Simulation summary

crystal	symmetry	theory	remark	highest phonon wavenumber at q = 0 (without LO–TO splitting) [cm-1]
SrLa2	#139	PBEsol	without LO-TO splitting	105
Nb5Ni	#65	PBEsol	without LO-TO splitting	253
Ir3InAl2	#123	PBEsol	without LO-TO splitting	408
La2Pd2Te	P4/mbm	MACE-MPA-0 (machine-learned potential)	without LO-TO splitting	149
BaRuRhP2	I-4m2	PBEsol	without LO-TO splitting	401
BaPtTeO6	#149	SevenNet-l3i5 (machine-learned potential)	without LO-TO splitting	639
Pd7Ag2	P-31m	EAM (force field)	without LO-TO splitting	184
In4P2AsSb	#156	PBEsol	without LO-TO splitting	310
Sc4RhPd2Ag	#166	SevenNet-0 (machine-learned potential)	without LO-TO splitting	174
Sc2Ni2Si	#71	PBEsol	without LO-TO splitting	389
MoCoGa	#216	MACE-MPA-0 (machine-learned potential)	without LO-TO splitting	203
La3FeC3	#63	PBEsol	without LO-TO splitting	706
TaCo4Al5	#123	PBEsol	without LO-TO splitting	413
Pd4Cu5	I4/mmm	EAM (force field)	without LO-TO splitting	210
Co3AgCu2	#156	EAM (force field)	without LO-TO splitting	285
ZrNbCGe	P-3m1	PBEsol	without LO-TO splitting	623
ZrTi2In5	I4/mmm	PET-OMat-S (machine-learned potential)	without LO-TO splitting	233
Ti3In2	#166	PET-OMat-S (machine-learned potential)	without LO-TO splitting	230
KCrSeTe	#160	SevenNet-0 (machine-learned potential)	without LO-TO splitting	197
Al2PAs	#122	PBEsol	without LO-TO splitting	423
Hf4AlP	#97	MACE-MPA-0 (machine-learned potential)	without LO-TO splitting	233
NaZr2AsTe2	#166	PET-OMat-S (machine-learned potential)	without LO-TO splitting	245
Nb8W2Mo	#12	MACE-MPA-0 (machine-learned potential)	without LO-TO splitting	233
CoPd3Ni3	#160	PBEsol	without LO-TO splitting	293